MoCoB [No. 62] by r2SCAN => average net Bader charge per Mo atom 0.91 e, average net Bader charge per Co atom -0.16 e, average net Bader charge per B atom -0.76 e